{"compound": "BiSbI₆", "space_group": "R3", "method": "PBE+D3(BJ)", "electron effective mass [m_e]": 0.50}
{"compound": "GeTiO₃", "space_group": "R-3", "system": "ultrathin sheet, thickness of 2 layers", "method": "LDA", "electron effective mass [m_e]": 2.34}
{"compound": "Tl4O3", "space_group": "P21/m", "system": "sheet, 2 layers", "method": "rev-vdW-DF2", "electron effective mass [m_e]": 0.35}
{"compound": "K₄MnZnTe₄", "space_group": "I222", "method": "GGA-PBE", "electron effective mass [m_e]": 1.45}